compound & space group & method & volume-normalized absorption cross section of a small nanosphere in water (400–700 nm) [μm²/μm³] & volume-normalized absorption cross section of a small nanosphere in water (700–1350 nm) [μm²/μm³] \\
\hline
L21 Cu2ZnAl & Fm-3m & DFT (r2SCAN) & 11 & 7.5 \\
lanthanum palladium copper phosphide (LaPdCuP2) & I-4m2, No. 119 & DFT (r2SCAN) & 13 & 5.3 \\
Sn4S5 & I4/m & r2SCAN+rVV10 & 7.9 & 12 \\
Mg3Ru2IrSn3 & P-62m & DFT (r2SCAN) & 17 & 6.6 \\
CaMg5Pd6 & P2/m & DFT (r2SCAN) & 31 & 3.8 \\
TaPd2Cu2 intermetallic & C2/m, No. 12 & DFT (r2SCAN) & 11 & 3.4 \\
strontium rhodium phosphide (Sr3Rh7P2) & R-3m, No. 166 & DFT (r2SCAN) & 21 & 4.8 \\
NaSrPd4 intermetallic & F-43m, No. 216 & DFT (r2SCAN) & 24 & 4.5 \\
SrAgSn intermetallic & Pnma, No. 62 & DFT (r2SCAN) & 18 & 8.6 \\
HfGaAl intermetallic & Imma, No. 74 & DFT (r2SCAN) & 9.7 & 3.3 \\
Sr2PdGa2 & C2/m & DFT (r2SCAN) & 31 & 5.6 \\
AlPt2RhSn2Y3 & Amm2, No. 38 & DFT (r2SCAN) & 12 & 6.0 \\
zirconium arsenide (Zr3As2) & Pnma, No. 62 & DFT (r2SCAN) & 15 & 5.6 \\
Ba3Au2Ga4 intermetallic & C2/m, No. 12 & DFT (r2SCAN) & 26 & 6.2 \\
UNi4In intermetallic & F-43m, No. 216 & DFT (r2SCAN) & 12 & 4.8 \\
Zr2TaZn intermetallic & Pmmm, No. 47 & DFT (r2SCAN) & 14 & 4.3 \\
Al3Cu2HfNiTi2 & Amm2, No. 38 & DFT (r2SCAN) & 15 & 4.8 \\
VB & I41/amd & DFT (r2SCAN) & 12 & 4.9 \\
yttrium gallium oxide (Y4Ga2O) & I4/mmm, No. 139 & DFT (r2SCAN) & 22 & 5.6 \\
yttrium nickel gallium germanide (YNiGa3Ge) & I4mm, No. 107 & DFT (r2SCAN) & 12 & 4.7 \\
Sr2IrIn intermetallic & Amm2, No. 38 & DFT (r2SCAN) & 23 & 7.1 \\
MoRh6In intermetallic & P4/mmm, No. 123 & DFT (r2SCAN) & 6.9 & 2.4 \\
plutonium osmium silicide (Pu2Os3Si) & R-3m, No. 166 & DFT (r2SCAN) & 12 & 3.3 \\
Ba2Au15In2 & R-3m & DFT (r2SCAN) & 25 & 4.1 \\
LaPd15Bi4 & P4/mmm & DFT (r2SCAN) & 14 & 4.3 \\
Ba2SrGe2 & Immm & DFT (r2SCAN) & 17 & 3.3 \\
Hf4AgAu intermetallic & P4/mmm, No. 123 & DFT (r2SCAN) & 12 & 4.8 \\
Mg2Cu3Zn intermetallic & P63/mmc, No. 194 & DFT (r2SCAN) & 18 & 2.7 \\
YCuZn intermetallic & P-62m, No. 189 & DFT (r2SCAN) & 21 & 6.5 \\
La5OSi3 & P63/mcm, No. 193 & DFT (r2SCAN) & 14 & 6.6 \\
Lu5Pb3 intermetallic & P63/mcm, No. 193 & DFT (r2SCAN) & 13 & 4.1 \\
strontium palladium platinum silicide (SrPdPt2Si2) & P-3m1, No. 164 & DFT (r2SCAN) & 27 & 2.6 \\